Simulation summary

| Compound | Symmetry | Theory | Volume per atom [Å3/atom] |
|---|---|---|---|
| Mn₂CrLi₄P₃ | C2/m | r2SCAN meta-GGA | 14.9 |